Formula  Symmetry  System  Functional  Remark  Result
AlVO$_{3}$  R32  -  PBE+U  doubtful: the run may have ended in a false, metastable or unconverged electronic or spin state  electronic DOS in a window of about ±0.2 eV centered on the Fermi energy 0.566 states/eV per atom; spin polarization near E$_{F}$ 100 %; maximum site-projected spin moment 1.964 μB
Pt$_{3}$ZrSi$_{3}$Ge  Pm  at p = 12 GPa  DFT (PBE)  -  electronic DOS in a window of about ±0.2 eV centered on the Fermi energy 0.383 states/eV per atom
HfIn$_{2}$CdO$_{6}$  P$\bar{6}$m2  -  DFT (PBE)  -  electronic DOS in a window of about ±0.2 eV centered on the Fermi energy 0.104 states/eV per atom
TaNb$_{2}$TiC$_{4}$  P2/m  -  WC  -  electronic DOS in a window of about ±0.2 eV centered on the Fermi energy 0.348 states/eV per atom
CdPb2CuO4  P4mm  at 1 GPa  rev-vdW-DF2  doubtful  electronic DOS in a window of about ±0.2 eV centered on the Fermi energy 0.206 states/eV per atom
WHf$_{4}$C$_{5}$  R$\bar{3}$m  -  PBEsol+SOC  -  electronic DOS in a window of about ±0.2 eV centered on the Fermi energy 0.210 states/eV per atom
CsCl-type SiRu  Pm$\bar{3}$m  -  r2SCAN+SOC  doubtful  electronic DOS in a window of about ±0.2 eV centered on the Fermi energy 0.101 states/eV per atom
NbVO$_{4}$  Cmmm  -  DFT (LDA)  -  electronic DOS in a window of about ±0.2 eV centered on the Fermi energy 0.587 states/eV per atom; spin polarization near E$_{F}$ 81.88 %; maximum site-projected spin moment 1.463 μB
Si$_{2}$C$_{3}$  R3m  -  vdW-DF  -  electronic DOS in a window of about ±0.2 eV centered on the Fermi energy 0.123 states/eV per atom
Co4C2AsCl  P-6m2  at 2 GPa  revTPSS  -  electronic DOS in a window of about ±0.2 eV centered on the Fermi energy 0.412 states/eV per atom
MoWNbSi$_{6}$  Fmm2  biaxially strained by +1.6% in the (001) plane  DFT (PBEsol)  -  electronic DOS in a window of about ±0.2 eV centered on the Fermi energy 0.302 states/eV per atom; strain energy E$_{s}$ 11.10 meV per atom; mean in-plane normal stress in the tension-positive convention 7.936 GPa
ReTaS$_{2}$Te$_{2}$  P3m1  biaxially strained by -0.75% in the (0001) plane  PBE+D3(BJ)  -  electronic DOS in a window of about ±0.2 eV centered on the Fermi energy 0.863 states/eV per atom; strain energy E$_{s}$ 0.937 meV per atom; mean in-plane normal stress in the tension-positive convention -0.951 GPa
SbB$_{2}$N$_{3}$  Fmm2  using the AlB$_{2}$N$_{3}$ cell parameters  rev-vdW-DF2  -  electronic DOS in a window of about ±0.2 eV centered on the Fermi energy 0.349 states/eV per atom
IrSi  F$\bar{4}$3m  at p = 12 GPa  MS2  -  electronic DOS in a window of about ±0.2 eV centered on the Fermi energy 0.344 states/eV per atom; mean carrier speed at the Fermi energy 8.841 10⁵ m/s
SnCoCuBi  P3m1  using the AuCuCoSn cell parameters  DFT (PBEsol)  -  electronic DOS in a window of about ±0.2 eV centered on the Fermi energy 0.520 states/eV per atom; mean carrier speed at the Fermi energy 5.740 10⁵ m/s; Drude plasma energy ħω_p averaged over directions 5.486 eV; unscreened plasma energy in the basal plane 6.153 eV; intraband plasma energy for polarisation parallel to the c axis 3.819 eV; directionally averaged resistivity–mean free path product 10.54 10⁻¹⁶ Ω m²
Ta$_{2}$ZrC$_{2}$Si  P$\bar{3}$m1  -  RPBE+SOC  -  electronic DOS in a window of about ±0.2 eV centered on the Fermi energy 0.586 states/eV per atom
FeBiS$_{3}$  R3m  -  DFT (PBEsol)  -  electronic DOS in a window of about ±0.2 eV centered on the Fermi energy 0.724 states/eV per atom; spin polarization near E$_{F}$ -54.99 %; maximum site-projected spin moment 2.266 μB
ordered Ta$_{0.5}$Nb$_{0.5}$  Cmmm  -  DFT (PBE)  -  electronic DOS in a window of about ±0.2 eV centered on the Fermi energy 1.434 states/eV per atom; mean carrier speed at the Fermi energy 5.245 10⁵ m/s
Ag$_{2}$TaTi  P4/mmm  -  DFT (PBE)  -  electronic DOS in a window of about ±0.2 eV centered on the Fermi energy 0.931 states/eV per atom; mean carrier speed at the Fermi energy 4.190 10⁵ m/s; spin polarization near E$_{F}$ 4.58 %; maximum site-projected spin moment 0.508 μB; Drude plasma energy ħω_p averaged over directions 5.714 eV; unscreened plasma energy in the basal plane 6.379 eV
Ni$_{3}$Fe$_{2}$Mn  P2/m  biaxially strained by -1.5% in the (001) plane  DFT (LDA)  -  electronic DOS in a window of about ±0.2 eV centered on the Fermi energy 1.202 states/eV per atom; spin polarization near E$_{F}$ 20.41 %; maximum site-projected spin moment 2.207 μB
NbZrHfSe$_{6}$  P3m1  -  revPBE  -  electronic DOS in a window of about ±0.2 eV centered on the Fermi energy 0.329 states/eV per atom
TiGeS3Se  P3m1  -  PBE+D3(BJ)  -  electronic DOS in a window of about ±0.2 eV centered on the Fermi energy 0.135 states/eV per atom
InSb  -  2D sheet  DFT (LDA)  doubtful  electronic DOS in a window of about ±0.2 eV centered on the Fermi energy 0.453 states/eV per atom
CoPtFe$_{6}$  P4/mmm  +3% equibiaxial strain in (110), other strain components zero  DFT (PBEsol)  -  electronic DOS in a window of about ±0.2 eV centered on the Fermi energy 0.637 states/eV per atom; spin polarization near E$_{F}$ -47.26 %; maximum site-projected spin moment 2.763 μB; mean in-plane normal stress in the tension-positive convention 12.01 GPa
Cu$_{2}$SiP$_{2}$  Pmmm  at p = 20 GPa  DFT (r2SCAN)  -  electronic DOS in a window of about ±0.2 eV centered on the Fermi energy 0.289 states/eV per atom
Heusler Ni2MnSn  Fm-3m  -  DFT (PBEsol)  -  electronic DOS in a window of about ±0.2 eV centered on the Fermi energy 0.656 states/eV per atom; mean carrier speed at the Fermi energy 4.452 10⁵ m/s; spin polarization near E$_{F}$ -25.81 %; maximum site-projected spin moment 3.444 μB
Ru2CaBaO6  I-42m  -  DFT (PBE)  -  electronic DOS in a window of about ±0.2 eV centered on the Fermi energy 0.434 states/eV per atom; spin polarization near E$_{F}$ -45.67 %; maximum site-projected spin moment 1.325 μB
TaVCSi  R3m  at p = 10 GPa  DFT (r2SCAN)  -  electronic DOS in a window of about ±0.2 eV centered on the Fermi energy 0.886 states/eV per atom; mean carrier speed at the Fermi energy 3.481 10⁵ m/s
V$_{2}$Ti$_{2}$Si$_{3}$Ge  Pmmm  -  DFT (PBEsol)  -  electronic DOS in a window of about ±0.2 eV centered on the Fermi energy 0.651 states/eV per atom
PbSi$_{4}$C$_{3}$Ge$_{2}$  R3m  -  GFN1-xTB (tight binding)  -  electronic DOS in a window of about ±0.2 eV centered on the Fermi energy 0.155 states/eV per atom
NbP  P$\bar{6}$m2  -  DFT (r2SCAN)  -  electronic DOS in a window of about ±0.2 eV centered on the Fermi energy 0.218 states/eV per atom
SrCaAl2O6  P4/mmm  -0.75% uniaxial strain along [001]  DFT (r2SCAN)  -  electronic DOS in a window of about ±0.2 eV centered on the Fermi energy 0.608 states/eV per atom